Computed values

[LAK] tetragonal Al₂BAs₃ (I-4m2), neutral As antisite on the B site (As(B)), 30-atom supercell, elemental reference states (remark: doubtful: it includes the strain energy of another functional's geometry): formation energy E_f = 0.6 eV
[PET-OMat-S (machine-learned potential)] tetragonal CuIn₅S₄Se₄ (P-42m), neutral vacant In site (Va(In)) (next to 4 Se), 28-atom supercell, elemental reference states: formation energy E_f = 3.0 eV
[HSE06] rhombohedral NaBi₂TaO₆ (R3), neutral vacant O site (Va(O)) (2-fold site), 40-atom supercell, elemental reference states (remark: doubtful: it includes the strain energy of another functional's geometry): formation energy E_f = 4.8 eV
[PET-OMat-S (machine-learned potential)] tetragonal ordered In₀.₇₅Ga₀.₂₅N (I-42m), neutral interstitial H (Hᵢ), 32-atom supercell, elemental reference states: formation energy E_f = 0.6 eV